Calculated properties

Calculations on a (110) slab of ScTaGe₄ (#22) (4.5 Å thick film) with DFT-PBE yield a surface energy per unit area of 1.0 J/m².

Calculations on the (100) surface of WP2 (C2/m) (14.9 Å film) with optB88-vdW (remark: doubtful: it includes the strain energy of another functional's geometry) yield a surface energy per unit area of 1.7 J/m².

Calculations on a (010) slab of Ti₂N₂O (#36) (6.1 Å thick film) with DFT-PBE yield a surface energy per unit area of 1.3 J/m².

Calculations on the (100) surface of ZrS2 (Pca21) (12.8 Å film) with DFT-r2SCAN yield a surface energy per unit area of 1.0 J/m².